InRuY₄ [F4̄3m] / r2SCAN / imaginary part of the dielectric constant due to interband transitions at 3 eV: 13 / imaginary part of the dielectric constant due to interband transitions at 5 eV: 6.0
SnTe2 [P21/m] / r2SCAN+rVV10 / imaginary part of the dielectric constant due to interband transitions at 0.5 eV: 72 / imaginary part of the dielectric constant due to interband transitions at 0.75 eV: 43 / imaginary part of the dielectric constant due to interband transitions at 1 eV: 39 / imaginary part of the dielectric constant due to interband transitions at 1.25 eV: 41 / imaginary part of the dielectric constant due to interband transitions at 1.5 eV: 31 / imaginary part of the dielectric constant due to interband transitions at 2 eV: 17
Sn₃Pd₄RhSr₂ [P4̄m2] / r2SCAN / imaginary part of the dielectric constant due to interband transitions at 3 eV: 7.3 / imaginary part of the dielectric constant due to interband transitions at 5 eV: 5.1
Al₃Zn₂La₃ [Cmcm] / r2SCAN / imaginary part of the dielectric constant due to interband transitions at 0.5 eV: 66 / imaginary part of the dielectric constant due to interband transitions at 0.75 eV: 46 / imaginary part of the dielectric constant due to interband transitions at 1 eV: 38 / imaginary part of the dielectric constant due to interband transitions at 1.25 eV: 35 / imaginary part of the dielectric constant due to interband transitions at 1.5 eV: 28 / imaginary part of the dielectric constant due to interband transitions at 2 eV: 24
TaNb3Ga2C2 [P3m1] / r2SCAN / imaginary part of the dielectric constant due to interband transitions at 3 eV: 19 / imaginary part of the dielectric constant due to interband transitions at 5 eV: 11
ScY₅ [P6̄2m] / r2SCAN / imaginary part of the dielectric constant due to interband transitions at 0.5 eV: 25 / imaginary part of the dielectric constant due to interband transitions at 0.75 eV: 29 / imaginary part of the dielectric constant due to interband transitions at 1 eV: 28 / imaginary part of the dielectric constant due to interband transitions at 1.25 eV: 24 / imaginary part of the dielectric constant due to interband transitions at 1.5 eV: 21 / imaginary part of the dielectric constant due to interband transitions at 2 eV: 20
Pt₂BaGe₂ [Cmcm] / r2SCAN / imaginary part of the dielectric constant due to interband transitions at 0.5 eV: 12 / imaginary part of the dielectric constant due to interband transitions at 0.75 eV: 12 / imaginary part of the dielectric constant due to interband transitions at 1 eV: 14 / imaginary part of the dielectric constant due to interband transitions at 1.25 eV: 15 / imaginary part of the dielectric constant due to interband transitions at 1.5 eV: 17 / imaginary part of the dielectric constant due to interband transitions at 2 eV: 21
Ir₄MgLa₂Ge₃ [P4̄m2] / r2SCAN / imaginary part of the dielectric constant due to interband transitions at 0.5 eV: 30 / imaginary part of the dielectric constant due to interband transitions at 0.75 eV: 31 / imaginary part of the dielectric constant due to interband transitions at 1 eV: 25 / imaginary part of the dielectric constant due to interband transitions at 1.25 eV: 21 / imaginary part of the dielectric constant due to interband transitions at 1.5 eV: 18 / imaginary part of the dielectric constant due to interband transitions at 2 eV: 16
YbIrIn5 [P4/mmm] / r2SCAN / imaginary part of the dielectric constant due to interband transitions at 3 eV: 13 / imaginary part of the dielectric constant due to interband transitions at 5 eV: 6.7
Zn₂Ba₃As₄ [C2/m] / r2SCAN+rVV10 / imaginary part of the dielectric constant due to interband transitions at 0.5 eV: 0.47 / imaginary part of the dielectric constant due to interband transitions at 0.75 eV: 0.59 / imaginary part of the dielectric constant due to interband transitions at 1 eV: 1.3 / imaginary part of the dielectric constant due to interband transitions at 1.25 eV: 2.0 / imaginary part of the dielectric constant due to interband transitions at 1.5 eV: 2.0 / imaginary part of the dielectric constant due to interband transitions at 2 eV: 4.7
VFe₂Si [Fm3̄m] / r2SCAN / imaginary part of the dielectric constant due to interband transitions at 3 eV: 28 / imaginary part of the dielectric constant due to interband transitions at 5 eV: 9.0
BiGe₄Te₅ [Immm] / r2SCAN+rVV10 / imaginary part of the dielectric constant due to interband transitions at 3 eV: 8.9 / imaginary part of the dielectric constant due to interband transitions at 5 eV: 1.4
BiGaAu₄ [C2/m] / r2SCAN / imaginary part of the dielectric constant due to interband transitions at 3 eV: 12 / imaginary part of the dielectric constant due to interband transitions at 5 eV: 5.3
In₃LaCa₂ [Cmmm] / r2SCAN / imaginary part of the dielectric constant due to interband transitions at 0.5 eV: 65 / imaginary part of the dielectric constant due to interband transitions at 0.75 eV: 34 / imaginary part of the dielectric constant due to interband transitions at 1 eV: 27 / imaginary part of the dielectric constant due to interband transitions at 1.25 eV: 25 / imaginary part of the dielectric constant due to interband transitions at 1.5 eV: 24 / imaginary part of the dielectric constant due to interband transitions at 2 eV: 20
IrMgSrO₆ [P312] / r2SCAN / imaginary part of the dielectric constant due to interband transitions at 0.5 eV: 13 / imaginary part of the dielectric constant due to interband transitions at 0.75 eV: 1.2 / imaginary part of the dielectric constant due to interband transitions at 1 eV: 0.12 / imaginary part of the dielectric constant due to interband transitions at 1.25 eV: 3.2 / imaginary part of the dielectric constant due to interband transitions at 1.5 eV: 6.3 / imaginary part of the dielectric constant due to interband transitions at 2 eV: 13
Th₅PSe₄ [I4/mmm] / r2SCAN+rVV10 / imaginary part of the dielectric constant due to interband transitions at 0.5 eV: 25 / imaginary part of the dielectric constant due to interband transitions at 0.75 eV: 46 / imaginary part of the dielectric constant due to interband transitions at 1 eV: 33 / imaginary part of the dielectric constant due to interband transitions at 1.25 eV: 17 / imaginary part of the dielectric constant due to interband transitions at 1.5 eV: 9.1 / imaginary part of the dielectric constant due to interband transitions at 2 eV: 4.6
Zr2Pt9Sb [P4/mmm] / r2SCAN / imaginary part of the dielectric constant due to interband transitions at 0.5 eV: 16 / imaginary part of the dielectric constant due to interband transitions at 0.75 eV: 20 / imaginary part of the dielectric constant due to interband transitions at 1 eV: 28 / imaginary part of the dielectric constant due to interband transitions at 1.25 eV: 35 / imaginary part of the dielectric constant due to interband transitions at 1.5 eV: 26 / imaginary part of the dielectric constant due to interband transitions at 2 eV: 31
Au₂Ba₂Sb [C2/m] / r2SCAN+rVV10 / imaginary part of the dielectric constant due to interband transitions at 3 eV: 9.4 / imaginary part of the dielectric constant due to interband transitions at 5 eV: 5.9
BaNi2Bi2 [C2/m] / r2SCAN / imaginary part of the dielectric constant due to interband transitions at 3 eV: 9.4 / imaginary part of the dielectric constant due to interband transitions at 5 eV: 8.8
Au₃AgPd₄ [P2/m] / r2SCAN / imaginary part of the dielectric constant due to interband transitions at 0.5 eV: 69 / imaginary part of the dielectric constant due to interband transitions at 0.75 eV: 49 / imaginary part of the dielectric constant due to interband transitions at 1 eV: 36 / imaginary part of the dielectric constant due to interband transitions at 1.25 eV: 28 / imaginary part of the dielectric constant due to interband transitions at 1.5 eV: 24 / imaginary part of the dielectric constant due to interband transitions at 2 eV: 17
Re₃Nd₂Si₅ [P4/mnc] / r2SCAN / imaginary part of the dielectric constant due to interband transitions at 3 eV: 12 / imaginary part of the dielectric constant due to interband transitions at 5 eV: 13
Zr₄C₂BiSb [P6̄m2] / r2SCAN / imaginary part of the dielectric constant due to interband transitions at 3 eV: 12 / imaginary part of the dielectric constant due to interband transitions at 5 eV: 11
La2IrGa2 [C2/m] / r2SCAN / imaginary part of the dielectric constant due to interband transitions at 3 eV: 11 / imaginary part of the dielectric constant due to interband transitions at 5 eV: 7.9
MoWB₂ [I4₁md] / r2SCAN / imaginary part of the dielectric constant due to interband transitions at 3 eV: 14 / imaginary part of the dielectric constant due to interband transitions at 5 eV: 14